At the DFT (PBEsol) level, Cd2Zn2Se2TeS (space group P31m, no. 157) shows an enthalpy of formation of -0.55 eV atom⁻¹.

At the SevenNet-l3i5 (machine-learned potential) level, TaNb2C3 (space group I4/mmm, no. 139) shows a B_0 of 307 GPa.

According to DFT (PBEsol), CaMnSe3 (space group I4/m, no. 87) (+1.5% biaxial strain parallel to (110)) (remark: not the ground state; doubtful: the cells may differ in a second way, such as a distortion that only some of them made, so their differences needn't come from the stated change) has a density of states within about 0.2 eV of the Fermi energy of 0.280 states/eV per atom, a spin polarization ratio near the Fermi energy of -17.24 % and a maximum spin magnetic moment on a single atom of 3.554 Bohr magnetons.

At the DFT-LDA level, Si2C3 (space group I-4m2, no. 119) (+2.4% uniaxial deformation along [001]) shows a reciprocal of the direction-averaged inverse hole effective mass of 0.538 mₑ, an elastic strain energy of 7.449 meV/atom and a tension-positive uniaxial stress of 11.02 GPa.